When an ordered monolayer of the sulfonic acid C6H6O3S (R-SO3H → RSO3* + ½ H2, R = phenyl) on pristine Rh(111) (4.6 molecules/nm², 2 per cell) is calculated with BEEF-vdW on rev-vdW-DF2 geometries (remark: not checked against measurements), the reaction energy per molecule (from the uncoated surface and the gas, negative if favourable) is -0.82 eV and the work function of the uncoated surface is 5.36 eV. We ran rev-vdW-DF2 on NiCl on Ni/Si-terminated NiSi(111) in the presence of preadsorbed silicon (2.6 × 10¹⁴ atoms/cm²) (slab area 1.16 × 10⁻¹⁴ cm² per cell) and found that its shortest bond from adsorbate Ni to surface Si is 2.21 Å, its shortest bond from adsorbate Cl to surface Si is 2.25 Å and its Ni-Cl bond length within the adsorbate is 2.31 Å. When the reaction Al* + 3 F* + Hacnac(g) → Al vacancy + AlF2(acnac)(g) + HF(g) (acnac = 4-iminopent-2-en-2-olate) at a top Al atom (originally bonded to 6 F) on α-AlF3(01-12) at its sixfold-coordinated site (periodic surface cell, 1.92 nm² in area) is calculated with ωB97M-V//r2SCAN+rVV10 (remark: r2SCAN+rVV10 missed its lab check on which materials etch), the overall reaction energy per atom removed is 4.45 eV. We ran DFT-LDA on beryllium- and tungsten-doped TiO2 anatase (1 Be and 1 W in place of titanium in 16 formula units) (relaxed to zero stress, lowest-energy configuration sampled, SG P1) (remark: not checked against measurements) and found that its calculated band gap is 2.03 eV. When Ca+Sn co-substituted rocksalt GaN (cation-site fractions: 8.33% Ca, 8.33% Sn) (σ = 0, single SQS configuration, Ga40Ca4Sn4N48) is calculated with HSE06 on r2SCAN+rVV10 geometries (remark: the same calculation in r2SCAN+rVV10 missed its lab check), the energy relative to the wurtzite phase is 730.0 meV per formula unit. We ran DFT (PBEsol) on monoclinic (P21/c) ZrO2 with Ce on 12.5% of the cation sites, with the dopants filling adjacent cation planes in turn, normal to the polar phase's a axis (stress-free, Zr28Ce4O64 cell) and found that its mean static permittivity (at fixed strain) is 22.3, its lowest principal static permittivity (at fixed strain) is 18.6, its middle principal static permittivity (at fixed strain) is 23.0 and its highest principal static permittivity (at fixed strain) is 25.2. We ran r2SCAN meta-GGA on an In atom (bonded to 6 O at 2.08 to 2.27 Å) in indium zinc oxide (amorphous, 1 In per 1 Zn) (pristine, quenched model 7) (remark: such values missed their lab check, which had only other elements; a learned potential made the glass) and found that its quadrupole coupling C_Q of ¹¹⁵In is -213 MHz and its field-gradient asymmetry η is 0.31. When a GaSe-type In2SSe homobilayer with S-terminated inner faces and Se-terminated outer faces in AbbA BccB stacking, In pairs in the middle of each layer (stacking sequence read from the bottom up, capital letters denote anions) is calculated with rev-vdW-DF2 with spin-orbit coupling (remark: not checked against measurements), the valence band maximum relative to the vacuum above (at 0.15 of the way from Γ to K) is -5.922 eV, the share of the valence band maximum on layer 1 from the bottom is 54 %, the share of the valence band maximum on layer 2 from the bottom is 46 %, the conduction band minimum relative to the vacuum above (at Γ) is -4.808 eV, the share of the conduction band minimum on layer 1 from the bottom is 45 % and the share of the conduction band minimum on layer 2 from the bottom is 55 %. We ran rev-vdW-DF2 on Sb_Si in TiSi(210) (Si/Ti-terminated, site depth 3.4 Å) (axes labelled so that b < c < a) (remark: this method missed its lab check on pure metals) and found that its substitution energy (Sb taken from gaseous SbH3 minus 3/2 H2, Si returned to solid Si) is 0.45 eV and its segregation energy (from the like site 5.0 Å deep, negative if this site is favored) is 0.08 eV. We ran HSE06 ΔSCF on r2SCAN geometries on the S_O–S_O center in monoclinic hafnium oxide (charge 0, on the O site with 3 Hf at 2.04 to 2.14 Å, atom: S with 6 Hf at 2.42 to 3.24 Å, 7 O at 2.64 to 2.92 Å and 1 S at 2.92 Å, part of the defect) (remark: such values missed their lab check, which had only other elements) and found that its core-level S 2p binding-energy shift (relative to S on O's site at charge 0) is -0.09 eV. We ran LAK ΔSCF on r2SCAN geometries on a Ga atom (neighbours O at 1.79, 1.83, 1.89 and 1.93 Å; nearest metal Zn at 3.16 Å; 2.5 Å from the defect) at interstitial H (charge +1; as a hydroxyl; nearest metals Ga at 2.5 Å, Zn at 2.6 Å, In at 3.0 Å, Zn at 3.0 Å and Zn at 3.1 Å) in amorphous In-Ga-Zn oxide (In:Ga:Zn = 1:3:6) (remark: not checked against measurements; a learned potential made the glass; without the cell's charged background, about 0.2 eV higher per unit of positive charge) and found that its core-level Ga 2p binding-energy shift (relative to its element's mean in the defect-free film) is 0.46 eV. When Fe on Ge's site at the perfect screw dislocation in germanium (Ge) (Fd-3m) (Burgers vector 1/2⟨110⟩, line along ⟨110⟩, core structure: glide set, reconstructed with a double period, one defect per 16.1 Å of line) is calculated with r2SCAN meta-GGA, the distance from Fe to its nearest atom (at the core, charge -1) is 2.40 Å, the Löwdin charge of Fe (at the core, charge -1) is 0.80 e, the Hirshfeld moment of Fe (at the core, charge -1) is 2.79 μB, the distance of its best site from the core's centre (charge -1) is 2.9 Å and the excess Voronoi volume of its best site in the clean core (charge -1) is 5.4 %. When the reaction H(g) + SiH3* → SiH2* + H2(g) (abstraction by a radical) at a surface Si atom on otherwise H-covered 3C-SiC(001)-2×1 (H on an adjacent Si, 1.52 nm² surface cell) is calculated with r2SCAN+rVV10, the zero-point correction to the reaction energy (from the separated reactants to the separated products) is 0.02 eV. When the reaction Si-O + HCl → Si-Cl + H-O of one molecule with one Si-O bond in boron-doped amorphous silica (4 B per 15 Si, Si30B8O72 supercell) (TS structure for a 1.62 Å scissile bond chosen as representative, where the attacked silicon has 4 O ligands and the leaving oxygen binds 2 Si at 130° to the bond) is calculated with r2SCAN+rVV10 (remark: the glass is a bond-switching model; the highest of 2 saddles), the distance from the attacked Si to the leaving O is 2.28 Å, the distance from the attacked Si to the molecule's Cl is 2.14 Å, the distance from the molecule's Cl to the transferred H is 2.50 Å and the distance from the leaving O to the transferred H is 0.98 Å. We ran HSE06-D3(BJ)//r2SCAN+rVV10 on the reaction O-H* + O-InCl2* → (O)2InCl* + HCl (later ligand exchange; following O-H* + InCl3 → O-InCl2* + HCl; the grafted In is bonded to one O and one OH of the surface) on bixbyite-structure In2O3(111) surface hydroxylated with 3.4 bridge-bonded OH per nm² (slab model with a 1.78 nm² lateral cell) (remark: r2SCAN+rVV10 missed its lab check on barriers) and found that its activation barrier is 2.43 eV, its reverse barrier (from an intermediate) is 0.16 eV and its overall barrier (largest rise from any state to a later one, desorption included) is 2.85 eV. We ran r2SCAN+rVV10 on a surface Ir atom (bonded to 9 Ir, and to C and Ni of the adsorbate; 0.2 Å above the adsorbate-free surface's top heavy atom; one of 2 alike) beside the adsorbed product of the step Ni(CO)4 → Ni(CO)3* + CO* on pristine Ir(111) (adsorbed at an areal density of 0.98/nm²) (remark: the product may have lower forms) and found that its shortest bond length Ir-Ir is 2.69 Å, its longest bond length Ir-Ir is 2.84 Å, its bond length Ir-C (to the adsorbate) is 1.92 Å and its bond length Ir-Ni (to the adsorbate) is 2.56 Å. We ran r2SCAN meta-GGA on zinc sulfide (ZnS) (F-43m) (under uniaxial tension along [100], all other stress components relaxed) (remark: past the first instability in r2SCAN) and found that its true tensile stress (at 32.5% tensile strain) is 25.7 GPa, its true tensile stress (at 35% tensile strain) is 27.3 GPa, its true tensile stress (at 37.5% tensile strain) is 28.7 GPa, its true tensile stress (at 40% tensile strain) is 29.8 GPa, its true tensile stress (at 42.5% tensile strain) is 30.7 GPa and its true tensile stress (at 45% tensile strain) is 31.4 GPa. When the decomposition of surface-bound H2O to surface-bound OH and H on Ru(0001) with 2.9 coadsorbed CH2CHCH2 per nm² (slab area 1.02 × 10⁻¹⁴ cm² per cell) is calculated with optB88-vdW//rev-vdW-DF2 (remark: the same calculation in rev-vdW-DF2 missed its lab check on clean surfaces' barriers; any barrier to entering the layer is left out), the energy of the transition state relative to the gas-phase reactant is 0.20 eV. When Mo diffusion along the coincidence interface of Ir(111) with O-terminated α-quartz SiO2(0001) (13:4 supercell match, relative rotation 13.9°, with the strain (-0.4% and -0.4%) applied to SiO2) is calculated with RPBE (remark: the same calculation in r2SCAN missed its lab check; an idealized interface; metastable, as the host can rebuild around the defect), the activation energy including any defect formation (along [-101]) is 2.66 eV, the activation energy including any defect formation (along [1-21]) is 2.66 eV, the activation energy in the easiest direction minus the bulk's is -1.71 eV and the activation energy in the easiest direction minus the bulk's, plus the segregation energy is -2.86 eV. When a C atom (bonded to H, N and C; one of 2 alike) of intact adsorbed pyridine on clean α-Al2O3(1-102) surface (adsorbed at an areal density of 0.82/nm²) is calculated with r2SCAN ΔSCF on r2SCAN+rVV10 geometries (remark: less sure, as electrons probably drifted into a level that the hole pulls down), the core-level C 1s binding energy (from the vacuum level of the adsorbate-free surface, calibrated to one measured line) is 291.61 eV. When the aqueous cleavage of the In-P bond of In(OH)2(H2O)-PH2 (a cluster model of InP) by water (3 further explicit waters, in pure water, hydrolysis) is calculated with ωB97M-V/C-PCM//B3LYP-D4 (remark: this method missed its lab check; the metal has fewer neighbors than in many solids, so may react far more easily than its film; the metal may hold too few waters; ωB97M-V's barriers on metals are below measured ones), the Gibbs energy barrier at 25 °C (largest rise from the reactants or any minimum reached first) is 104.6 kJ/mol and the log10 of the Eyring rate per bond in s⁻¹ (25 °C, in pure water) is -5.5. We ran HSE06 hybrid DFT on the W_Hf–V_Zr center in ordered Hf0.5Zr0.5O2 (Pc) (polar orthorhombic phase, Hf and Zr in alternate (001) planes, charge -1, spin 1/2, about C1 symmetry, nucleus: Zr with 7 O at 2.00 to 2.29 Å, 2.13 Å from the atom with the most spin) (remark: this charge is never the stable one; the isotropic part is numerically unsure by about 3 MHz; the isotropic part lacks core polarization) and found that its principal ⁹¹Zr hyperfine value (smallest in size) is 8.44 MHz, its principal ⁹¹Zr hyperfine value (middle in size) is 11.9 MHz and its principal ⁹¹Zr hyperfine value (largest in size) is 12.3 MHz. We ran rev-vdW-DF2 on the C6H6 adsorbate on the Si/Ti-terminated Ti5Si3(0001) facet (remark: this method missed its lab check on binding energies; the program warned about an electronic state) and found that its harmonic free energy of adsorption at 10 Pa (200 °C) is -0.72 eV, its harmonic free energy of adsorption at 10 Pa (300 °C) is -0.46 eV and its harmonic free energy of adsorption at 10 Pa (400 °C) is -0.21 eV. We ran r2SCAN+rVV10 on the reaction H* + H* → H2(g) (recombinative desorption) at neighbouring atoms of two dimers in one row (Si-H and Si-H) on H-covered Ge(001)-2×1, with its top layer of Si (2.56 nm² cell) (remark: not checked against measurements) and found that its reaction energy (to the separated products) is 2.28 eV, its reaction energy (to the adsorbed products, before desorption) is 2.24 eV and its desorption energy of the gaseous product is 0.04 eV. We ran HSE06 on r2SCAN geometries on a Ga atom (bonded to 6 O at 1.80 to 2.23 Å) in amorphous In-Ga oxide (In:Ga = 1:5) (defect-free, quenched sample 5) (remark: such values missed their lab check; a learned potential made the glass) and found that its quadrupole coupling C_Q of ⁷¹Ga is -39.6 MHz. When the band of the bend of OH bonded to two Zn (the lower in wavenumber of 2 such; one mode per cell) at the reacting site before the step O-AlCl2* + H2O → O-AlCl(OH)* + HCl (earlier: AlCl3 monomer binds at O-H and loses Cl as HCl) on amorphous InGaZnO4 with 6.9 OH per nm² (1.2 nm² cell) is calculated with DFT (PBEsol) (remark: not checked against measurements; one small patch, and a learned potential made the glass), the infrared intensity (per cell, field normal to the surface) is 0.3 km/mol. When the reaction Nb(CH3)3Cl2* → Nb(CH3)3Cl* + Cl* on Si-terminated NbSi2(10-12) precovered with 6.5 CH3 per nm² (slab area 1.53 × 10⁻¹⁴ cm² per cell) is calculated with rev-vdW-DF2 (remark: this method missed its lab check on clean surfaces' barriers; the barrier may be far too high, as the path may not begin at the reactant's lowest pose; the surface itself rearranges; the layer rearranges into a higher form than its reference, and a lower one may exist; may include a further rebuilding of the surface; no saddle was found on the path; it binds differently on the clean surface), the energy of the proposed path's top less that on the clean surface, both relative to the gas is 2.68 eV. When the B_Ga–Cu_Ga center in gallium arsenide (GaAs) (charge -2, Cs symmetry, local vibrational mode: the highest of 3) is calculated with r2SCAN meta-GGA, the share of the mode's kinetic energy (on the defect's B) is 0.94, the share of the mode's kinetic energy (on an As 2.15 Å from the defect's B) is 0.04 and the angle of the motion from a ⟨110⟩ direction (for the defect's B) is 15 degrees. We ran r2SCAN+rVV10 on the etch step Cl2(g) → Cl (on 1 Ge) + Cl (on 1 O) (Cl2 breaking its Cl-Cl bond) on bare rutile GeO2(110) (1.07 nm² cell) (remark: sensitive to the slab's thickness) and found that its change in the cell's outward dipole (with the products adsorbed, from the surface before the step) is 0.10 e Å. We ran r2SCAN meta-GGA on hafnium diboride (HfB2) (P6/mmm) and found that its bulk modulus (uniform strain with no internal relaxation) is 262 GPa. When the aq. reaction producing CH3COOH + SiF2(OH)(OGeH3) from CH3C(O)OOH + SiF2(OH)(GeH3) (solutes in molecular (undissociated) form, 1 M in pure water, implicit solvation only) is calculated with PBE0-D3(BJ)/SMD//B3LYP-D4 (remark: checked against only a few measurements), the Gibbs energy of reaction at 25 °C is -453.7 kJ/mol. We ran r2SCAN+rVV10 on the reaction O-Mn(EtCp)* + N2H4 → O-Mn(NHNH2)* + EtCpH (co-reactant's ligand exchange; following O-H* + Mn(EtCp)2 → O-Mn(EtCp)* + EtCpH; the grafted Mn is bonded to one O and one OH of the surface) on low-cristobalite SiO2(101) with 4.9 single silanol groups per square nanometre (slab model with a 1.63 nm² lateral cell) (remark: not checked against measurements) and found that its adsorption energy before reaction (negative if bound) is -0.99 eV, its reaction energy (from the separated reactants to the separated products) is 0.78 eV, its reaction energy (from the separated reactants to the adsorbed products, before desorption) is -0.20 eV and its desorption energy of the gaseous product is 0.97 eV.